DFT results

r²SCAN gives Rh3MgSc2 in No. 164 an absorptive part of the interband relative permittivity at 0.5 eV of 54, an absorptive part of the interband relative permittivity at 0.75 eV of 45, an absorptive part of the interband relative permittivity at 1 eV of 50, an absorptive part of the interband relative permittivity at 1.25 eV of 34, an absorptive part of the interband relative permittivity at 1.5 eV of 22 and an absorptive part of the interband relative permittivity at 2 eV of 13.